Calculated properties

Calculations on Ba2PbZr2TiO9 (space group P3m1) with r²SCAN (remark: doubtful: it includes the strain energy of another functional's geometry) yield a mixing energy relative to Pb3Zr2TiO9 and Ba3Zr2TiO9 in the P3m1 structure of 5.618 meV per atom.